| compound | system | method | remark | co-adsorption energy of both molecules before reaction (negative if bound) [eV] | reaction energy (from the separated reactants to the separated products) [eV] | reaction energy (from the separated reactants to the adsorbed products, before desorption) [eV] | desorption energy of the gaseous product [eV] |
|---|---|---|---|---|---|---|---|
| Si(100)-(2×1), with one H on each dimer atom | etch step (*Ge)2(*GeH)SiF + HF(g) + H2O(g) → (*Ge)(*GeH)SiF2 + *GeH + H2O(g) (HF breaking the Si-Ge back bond, with H2O as the proton's relay; Ge in place of three of the site's Si neighbours), 1.18 nm² cell | HSE06-D3(BJ)//r2SCAN+rVV10 | not checked against measurements | -0.77 | -0.53 | -0.84 | 0.30 |
| α-cristobalite SiO2(101) with 4.9 Q3 silanols per nm² | etch step (*O)2SiF2 + HF(g) + HF(g) → (*O)SiF3 + *OH + HF(g) (HF breaking the Si-O back bond, with a second HF as the proton's relay; once the site has reacted with 1 HF), lateral cell area of 1.63 nm² | ωB97M-V//r2SCAN+rVV10 with a CCSD(T) cluster correction | not checked against measurements | -1.20 | -0.31 | -0.77 | 0.46 |